- rhombohedral Rb2MgNp3O12 (space group R-3m): r2SCAN shifted to the HSE06 gap direct absorption edge (α = 1 μm⁻¹) 2.89 eV, calculated E_onset − Eg 0.01 eV, direct absorption edge (α = 10 μm⁻¹) 4.23 eV, direct contribution to the absorption coefficient at 589 nm 0.00 per μm, ideal solar conversion efficiency of a 0.5 micron thick PV cell without phonon-assisted absorption 1.8 %
- trigonal SrCaNiF6 (space group P-31c): r2SCAN+U shifted to the HSE06 gap direct absorption edge (α = 1 μm⁻¹) 8.10 eV, calculated E_onset − Eg 1.48 eV, direct absorption edge (α = 10 μm⁻¹) 8.41 eV, direct contribution to the absorption coefficient at 589 nm 0.00 per μm, ideal solar conversion efficiency of a 0.5 micron thick PV cell without phonon-assisted absorption 0.0 %
- monoclinic Ca2LaSbO6 (space group P2_1/c): r2SCAN shifted to the HSE06 gap direct absorption edge (α = 1 μm⁻¹) 5.96 eV, calculated E_onset − Eg 0.61 eV, direct absorption edge (α = 10 μm⁻¹) 6.40 eV, direct contribution to the absorption coefficient at 589 nm 0.00 per μm, ideal solar conversion efficiency of a 0.5 micron thick PV cell without phonon-assisted absorption 0.0 %
- rhombohedral La6O8Se (space group R-3): r2SCAN shifted to the HSE06 gap direct absorption edge (α = 1 μm⁻¹) 4.76 eV, calculated E_onset − Eg 0.27 eV, direct absorption edge (α = 10 μm⁻¹) 5.19 eV, direct contribution to the absorption coefficient at 589 nm 0.00 per μm, ideal solar conversion efficiency of a 0.5 micron thick PV cell without phonon-assisted absorption 0.0 %
- monoclinic AcMnGeO5 (space group C2/c): r2SCAN+U shifted to the HSE06 gap direct absorption edge (α = 1 μm⁻¹) 4.13 eV, calculated E_onset − Eg 0.52 eV, direct absorption edge (α = 10 μm⁻¹) 4.82 eV, direct contribution to the absorption coefficient at 589 nm 0.00 per μm, ideal solar conversion efficiency of a 0.5 micron thick PV cell without phonon-assisted absorption 0.0 %
- triclinic NaCu(IO3)3 (space group P-1): r2SCAN shifted to the HSE06 gap direct absorption edge (α = 1 μm⁻¹) 3.97 eV, calculated E_onset − Eg 0.31 eV, direct absorption edge (α = 10 μm⁻¹) 5.49 eV, direct contribution to the absorption coefficient at 589 nm 0.00 per μm, ideal solar conversion efficiency of a 0.5 micron thick PV cell without phonon-assisted absorption 0.0 %
- orthorhombic Cs2LiH3 (space group Cmcm): r2SCAN shifted to the HSE06 gap direct absorption edge (α = 1 μm⁻¹) 4.08 eV, calculated E_onset − Eg 0.06 eV, direct absorption edge (α = 10 μm⁻¹) 4.25 eV, direct contribution to the absorption coefficient at 589 nm 0.00 per μm, ideal solar conversion efficiency of a 0.5 micron thick PV cell without phonon-assisted absorption 0.0 %
- CsLiNpO3 (space group Cmcm): r2SCAN shifted to the HSE06 gap direct absorption edge (α = 1 μm⁻¹) 2.97 eV, calculated E_onset − Eg 0.04 eV, direct absorption edge (α = 10 μm⁻¹) 3.07 eV, direct contribution to the absorption coefficient at 589 nm 0.00 per μm, ideal solar conversion efficiency of a 0.5 micron thick PV cell without phonon-assisted absorption 5.0 %
- tetragonal Cs2NaUOF5 (space group I4mm): r2SCAN+U shifted to the HSE06 gap direct absorption edge (α = 1 μm⁻¹) 3.69 eV, calculated E_onset − Eg 0.05 eV, direct absorption edge (α = 10 μm⁻¹) 5.74 eV, direct contribution to the absorption coefficient at 589 nm 0.00 per μm, ideal solar conversion efficiency of a 0.5 micron thick PV cell without phonon-assisted absorption 0.2 %
- Na5Co3F14 (space group P21/c): r2SCAN+U shifted to the HSE06 gap direct absorption edge (α = 1 μm⁻¹) 4.07 eV, calculated E_onset − Eg 0.03 eV, direct absorption edge (α = 10 μm⁻¹) 4.91 eV, direct contribution to the absorption coefficient at 589 nm 0.00 per μm, ideal solar conversion efficiency of a 0.5 micron thick PV cell without phonon-assisted absorption 0.0 %
- triclinic ZnSb2H4F16 (space group P-1): r2SCAN+rVV10 shifted to the HSE06 gap direct absorption edge (α = 1 μm⁻¹) 7.66 eV, calculated E_onset − Eg 0.49 eV, direct absorption edge (α = 10 μm⁻¹) 8.07 eV, direct contribution to the absorption coefficient at 589 nm 0.00 per μm, ideal solar conversion efficiency of a 0.5 micron thick PV cell without phonon-assisted absorption 0.0 %
- Mg14FeCrO16 (space group Pmmm): r2SCAN+U shifted to the HSE06 gap direct absorption edge (α = 1 μm⁻¹) 2.87 eV, calculated E_onset − Eg 0.12 eV, direct absorption edge (α = 10 μm⁻¹) 6.17 eV, direct contribution to the absorption coefficient at 589 nm 0.00 per μm, ideal solar conversion efficiency of a 0.5 micron thick PV cell without phonon-assisted absorption 2.5 %